Calculated properties

| compound | system | functional | remark | result |
|---|---|---|---|---|
| *Ru(C6H6) → *Ru + *C6H6 on Ru(10-11) | - | rev-vdW-DF2 | this method puts whole depositions too far uphill | energy change of the surface reaction, each species adsorbed on its own -0.40 eV |
| reaction Mo(CH2CHCH2)Cp(CO)2* + O* → MoCp(CO)2* + CH2CH(CH2)O* on Mo(110) | - | RPBE//rev-vdW-DF2 | this method puts whole depositions too far uphill | energy change of the surface reaction, each species adsorbed on its own 0.46 eV |
| dried amorphous SiO2 with 1.4 × 10¹⁴ free OH/cm² and strained, exposed surface Si | reaction [C4H9S]* + Hf(NMe2)4 → NMe2* + [C4H9S]Hf(NMe2)3 (Hf(NMe2)4 = tetrakis(dimethylamido)hafnium) at a full inhibitor layer of butanethiol (bound by BuSH → C4H9S* + H*; 0.7 per nm²), surface cell area 1.45 nm² | rev-vdW-DF2//r2SCAN+rVV10 | not checked against measurements; one patch of a glass that a learned potential made; the separated products may be too high; the slab has a lower form | overall reaction energy, separated reactants to separated products -0.22 eV |
| clean C54-TiSi2(001) surface | reaction Hf(NMe2)4 → C8H23HfN4* + H* (by C-H scission; Hf(NMe2)4 = tetrakis(dimethylamido)hafnium) at a full inhibitor layer of butanal (bound by butanal → C4H7O* + H*; 3.8 per nm²), surface cell area 1.57 nm² | r2SCAN+rVV10 | not checked against measurements; a product has no bond to the surface, and might desorb; the inhibitors move aside, over an unknown barrier; the slab has a lower form | ΔE, separated reactants → adsorbed products 0.06 eV |